Computed values

Formula	Symmetry	Case	Functional	Remark	Result
Nb	Im-3m	free-standing 1.73 nm diameter [111] nanowire, 37 atoms per repeat, 300 K, current along the wire	r²SCAN	not checked against measurements; magnetic here, unlike the bulk, perhaps spuriously; functionals differ widely on its moments; its moments gain little, and may vanish with more k-points; another spin state competes; the k-mesh may miscount a channel	Sharvin conductance at a Fermi-level offset of -0.2 eV 26.8 G₀; Sharvin conductance at a Fermi-level offset of -0.1 eV 26.1 G₀; Sharvin conductance at a Fermi-level offset of +0.1 eV 26.5 G₀; Sharvin conductance at a Fermi-level offset of +0.2 eV 23.9 G₀
aluminum (Al)	Fm-3m, cubic	free-standing [110] NW (diameter 1.28 nm), 23 atoms per repeat, 300 K, current along the wire	RPBE on rescaled r2SCAN geometries	not checked against measurements	ballistic conductance G_b 23.8 G₀; conductance per unit cross-section in the ballistic limit 1.38 ×10¹⁵ S/m²; per-area ballistic conductance ratio (G/A)/(G/A)_bulk 0.954; conductivity relative to bulk at the same constant relaxation time 0.794